Simulation summary

1. gaseous NiPr2, name: diisopropylaminyl radical: binary-encounter-Bethe (BEB) theory on G0W0 levels//ωB97X-D3(BJ) (remark: this method missed its lab check) peak total electron-impact ionization cross section 19.7 Å²
2. gaseous SnH2(SiH3), name: dihydrido(silyl)tin: binary-encounter-Bethe (BEB) theory on G0W0 levels//ωB97X-D3(BJ) (remark: this method missed its lab check) peak total electron-impact ionization cross section 10.4 Å²
3. gaseous SbO(OH), name: hydroxooxoantimony: binary-encounter-Bethe (BEB) theory on G0W0 levels//ωB97X-D3(BJ) (remark: this method missed its lab check) peak total electron-impact ionization cross section 7.95 Å²
4. gaseous Rh(CO)(NO), name: carbonyl(nitrosyl)rhodium: binary-encounter-Bethe (BEB) theory on G0W0 levels//ωB97X-D3(BJ) (remark: not checked against measurements) peak total electron-impact ionization cross section 13.0 Å², electron energy at the peak of the ionization cross section 84 eV
5. gaseous InO2, name: indium dioxide: binary-encounter-Bethe (BEB) theory on Hartree-Fock orbitals with an ωB97M-V threshold (remark: this method missed its lab check) peak total electron-impact ionization cross section 6.91 Å²
6. gaseous MgF, name: magnesium monofluoride: binary-encounter-Bethe (BEB) theory on Hartree-Fock orbitals with an ωB97M-V threshold (remark: this method missed its lab check) peak total electron-impact ionization cross section 3.82 Å²
7. gaseous InF2(OH), name: difluoro(hydroxo)indium: binary-encounter-Bethe (BEB) theory on G0W0 levels//ωB97X-D3(BJ) (remark: this method missed its lab check) peak total electron-impact ionization cross section 8.35 Å²
8. gaseous MoO2Cl(NMe2), name: chloro(dimethylamido)dioxomolybdenum: binary-encounter-Bethe (BEB) theory on G0W0 levels//ωB97X-D3(BJ) (remark: not checked against measurements) peak total electron-impact ionization cross section 18.7 Å², electron energy at the peak of the ionization cross section 81 eV
9. gaseous AsH2(OSiMe3), name: (trimethylsiloxy)arsine: binary-encounter-Bethe (BEB) theory on G0W0 levels//ωB97X-D3(BJ) (remark: this method missed its lab check) peak total electron-impact ionization cross section 19.2 Å²
10. gaseous SbEt3, name: triethylantimony: binary-encounter-Bethe (BEB) theory on Hartree-Fock orbitals with an ωB97M-V threshold (remark: this method missed its lab check) peak total electron-impact ionization cross section 21.5 Å²
11. gaseous PMe2(OSiMe3), name: dimethyl(trimethylsiloxy)phosphine: binary-encounter-Bethe (BEB) theory on Hartree-Fock orbitals with an ωB97M-V threshold (remark: this method missed its lab check) peak total electron-impact ionization cross section 22.1 Å²
12. gaseous GeH3(SH), name: (sulfanyl)germane: binary-encounter-Bethe (BEB) theory on Hartree-Fock orbitals with an ωB97M-V threshold (remark: this method missed its lab check) peak total electron-impact ionization cross section 8.65 Å²